DFT results

compound & space group & method & remark & ΔE$_{mix}$ vs. Cmmm ScBiO$_{4}$ and Cmmm ScSbO$_{4}$ [meV per atom] \\
\hline
Sc$_{2}$BiSbO$_{8}$ & Immm, no. 71 & WC & doubtful: it includes the strain energy of another functional's geometry & 1.215 \\